ScGe2SbTe5 (P3m1) / rVV10 / K_0 41 GPa
HfSTe (P3m1), sheet, 2 layers / LDA+SOC / calculated energy gap 0.00 eV
NbWS2Se2 (Pmm2) / LDA (VWN) (remark: doubtful) / D(E) averaged from about 0.4 eV below to about 0.4 eV above E_F 0.451 states/eV per atom
ZrTiCoSi2 (I-4m2) / PBE / D(E) averaged from about 0.2 eV below to about 0.2 eV above E_F 0.869 states/eV per atom / spin polarization near the Fermi level 39.33 % / largest atomic spin magnetic moment 0.751 μ_B
CsCl-type KCl, (110) surface plane, 16.3 Å thin film / MS2 / calculated direct band gap 4.827 eV; vs observed: bulk KCl (Fm-3m): band gap 8.68 eV (from Wannier series limit, n=1 and 2 lines, optical exciton series)
SnZrBa2O6 (P4/mmm, #123) / PBEsol / a 4.175 Å / cell length c 8.278 Å
Si2CGe (Cm), neutral Si-on-C antisite, under +2% of biaxial strain in the (10-10) plane (on the ordered crystal's own axes), 32-atom cell, from the pure elements / PBE / formation energy E_f -1.15 eV
LiBSiO4 (I-4, #82), Sn-on-B substitution, on 1 of 5 sublattice sites / r²SCAN / net magnetic moment of the simulation cell (spin only) 1 μ_B / largest atomic spin magnetic moment 0.114 μ_B